Calculated properties

We ran HSE03 on the (111) surface of Cu3Si (Pm-3m) (6.2 Å film) and found that its calculated band gap is 0.00 eV.
We ran DFT (LDA) on Li at the As position (4-fold site) in As4Cd2Ge (Pnma) (1 in 16) (remark: doubtful) and found that its calculated widest gap near the Fermi level is 0.250 eV and its calculated gap between filled and empty levels is 0.250 eV.
We ran DFT-PBEsol on MgZr5ScSn (Amm2) and found that its bulk modulus is 92 GPa.
We ran HISS on the (11-20) surface of LiNbO3-type MgO3Ti (5.1 Å film) (remark: doubtful: it includes the strain energy of another functional's geometry) and found that its surface energy is 1.40 J/m2.
When a neutral As-on-Pd antisite defect (site 2 of 3) in As3La2PPd4 (P-4m2) (40-atom cell) is calculated with OFR2, the density of states within about 0.4 eV of the Fermi level is 0.369 states/eV per atom.
When Nb substituting for Ti in Ti3Pd (Pm-3n) (1 in 24) is calculated with PET-OMat-S (machine-learned potential), the substitution energy is 0.16 eV.
When the (110) surface of Al2Ir2NiRu3 (P4/mmm) (5.8 Å film) is calculated with DFT-r2SCAN, the density of states within about 0.2 eV of the Fermi level is 1.034 states/eV per atom.
When ordered GeSe0.5Te0.5 (Pmc21) is calculated with r2SCAN+rVV10, the calculated smallest direct gap is 0.889 eV.
We ran DFT-PBEsol on the (11-20) surface of BiSc2Se (R3m) (7.8 Å film) and found that its surface energy is 0.93 J/m2.
When BrCaI2Rb (P21/m) is calculated with MACE-MPA-0 (machine-learned potential) (remark: without LO-TO splitting), the highest zone-center phonon frequency is 203 cm-1.
We ran rVV10 on a neutral Cu interstitial defect in Hf2Te6Ti (R-3) (36-atom cell) and found that its density of states within about 0.4 eV of the Fermi level is 0.485 states/eV per atom.
We ran DFT-r2SCAN on a neutral vacant Ag site (next to 10 Ag and 2 Pt) in Ag7Pt (Fm-3m) (32-atom cell) and found that its mean outward shift of the defect site's first shell of neighbours is -0.040 Å and its largest shift of a host atom is 0.061 Å.